| crystal | space group | case | theory | remark | result |
|---|---|---|---|---|---|
| hexagonal Cu2Ta | P6/mmm | Hf at the Ta position (HfTa), 1-in-12 replacement | DFT (PBEsol) | - | N(E) within ~0.4 eV of EF 0.311 states/eV per atom |
| CsScS2 | R-3m | neutral S vacancy, 28-atom cell | AM05 | doubtful: the moment doesn't fit the electron count, so bands are partly filled on this k-mesh | total spin magnetic moment of the cell 1.378 μ_B; largest on-site spin moment 0.084 μ_B |
| NiMoB2 | - | film, in (001) orientation,, ~13 Å thick, indexed on the ordered crystal's axes | r2SCAN meta-GGA | - | N(E) within ~0.2 eV of EF 0.294 states/eV per atom |
| hexagonal Al9Ni2Sr | P6/mmm | Pd at the Ni position (PdNi), 1-in-12 replacement | r2SCAN meta-GGA | - | ΔE_sub 0.0 eV |
| tetragonal GaZr2Sb3 | P-4m2 | neutral Sb vacancy (VSb) (9-fold site), 24 atoms per supercell, pure elements as reference | r2SCAN+rVV10 | doubtful: it includes the strain energy of another functional's geometry | formation energy 3.0 eV |
| tetragonal Rh4HfLa2Ge3 | P-4m2 | neutral Rh vacancy (VRh) (site 2 of 3), 30-atom supercell | vdW-DF2 | - | N(E) within ~0.4 eV of EF 0.651 states/eV per atom |
| monoclinic Sn6AsP2Se6 | C2/m | - | PET-MAD-S 1.6 (machine-learned potential) | doubtful: it includes the strain energy of another functional's geometry | formation energy from the elements -0.2 eV/atom |
| trigonal Bi2IrMg6 | P31m | neutral Mg vacancy (VMg) (8-fold site), 27 atoms per supercell, pure elements as reference | HSE06 hybrid DFT | doubtful: it includes the strain energy of another functional's geometry | formation energy 1.4 eV |
| rhombohedral BiSr3O6 | R-3 | Sn at the Bi position (SnBi), 1-in-4 replacement | DFT (PBEsol) | - | N(E) within ~0.4 eV of EF 1.125 states/eV per atom |
| monoclinic Ga4N2PAs(0 1 0) surface | Cm | 3.5 Å thick film | HSE06 hybrid DFT | doubtful: it includes the strain energy of another functional's geometry | surface energy per unit area 0.1 J/m2 |
| tetragonal Zn4Mg2GeO8 | I4/mmm | - | MACE-MPA-0 (machine-learned potential) | - | formation energy from the elements -1.9 eV/atom |
| B5N4As | Imm2 | - | r2SCAN meta-GGA | - | N(E) within ~0.4 eV of EF 0.018 states/eV per atom |